Simulation summary

Q: What does rev-vdW-DF2//r2SCAN+rVV10 give for the reaction SiMe2(tBu)(NMe2) → SiMe2(tBu)* + NMe2* (with further changes of bonds; SiMe2(tBu)(NMe2) = (tert-butyl)(dimethylamino)dimethylsilane) on OH-terminated amorphous HfO2 (6.7 OH nm⁻²) (1.19 nm² of surface per supercell) (remark: not checked against measurements; one patch of a glass that a learned potential made; other bonds change too)?
A: The reaction energy (from the separated reactants to the adsorbed products) is -2.08 eV.

Task: estimate the r2SCAN+rVV10//rev-vdW-DF2 result for dissociation of adsorbed SiI2CH2CHCH2 into adsorbed SiICH2CHCH2 and an adsorbed I atom on Si-terminated IrSi(011) (axes b < a < c) (remark: not checked against measurements).
Answer: reaction energy (each species adsorbed separately) -0.82 eV

Task: estimate the HSE06-D3(BJ)//r2SCAN+rVV10 result for the etch step (*Ge)(*GeH)(*Si)SiH + H(g) → (*Ge)(*Si)SiH2 + *GeH• (H• breaking the Si-Ge dimer bond, from the Si side) on Si0.5Ge0.5(100)-(2×1), with one H on each dimer atom (at a site where one Si atom starts bonded to H at 1.49, Si at 2.36, Ge at 2.40, Ge at 2.45 Å, 1.22 nm² cell) (remark: not checked against measurements; one random arrangement of the alloy).
Answer: reaction energy (from the separated reactants to the product) -1.41 eV

Task: estimate the RPBE//rev-vdW-DF2 result for the reaction SiI3CH3* → SiI2CH3* + I* on Si-terminated C49-TiSi2(021) (axes a < c < b) (remark: not checked against measurements).
Answer: reaction energy (each species adsorbed separately) -1.05 eV

Q: What does HSE06-D3(BJ)//r2SCAN+rVV10 give for the reaction O-H* + SiMe3(NMe2) → O-SiMe3* + HNMe2 (SiMe3(NMe2) = (dimethylamino)trimethylsilane) on OH-terminated amorphous Al2O3 (7.2 OH nm⁻²) (1.11 nm² of surface per supercell) (remark: not checked against measurements; one patch of a glass that a learned potential made; the slab has a lower form)?
A: The reaction energy (from the separated reactants to the separated products) is -1.12 eV.

Task: estimate the RPBE//rev-vdW-DF2 result for the dissociation of adsorbed NH2NH to adsorbed NH2 and NH on N-terminated ε-TaN(10-11) (remark: not checked against measurements).
Answer: reaction energy (each species adsorbed separately) -3.01 eV

Task: estimate the rev-vdW-DF2 result for *MoOF4 + *Si → *MoOF3 + *SiF on Mo(110) (remark: this method puts whole depositions too far uphill).
Answer: reaction energy (each species adsorbed separately) -0.81 eV

Q: What does optB88-vdW//rev-vdW-DF2 give for the dissociation of adsorbed cyclo[CH(SiH2)CHCHCHCH] into adsorbed Cp and SiH2 on the Si-terminated (10-11) surface of hexagonal MoSi2 (remark: not checked against measurements)?
A: The reaction energy (each species adsorbed separately) is 0.32 eV.